DFT results

| compound | system | functional | remark | segregation energy relative to a substitutional site in bulk Ru (negative = favorable segregation) [eV] |
|---|---|---|---|---|
| Al at the (11-24)[1-100] symmetric tilt grain boundary of hcp Ru | most open Ru substitutional site, solute coverage 1/0.65 nm⁻² | r²SCAN | this method missed its lab check | -0.48 |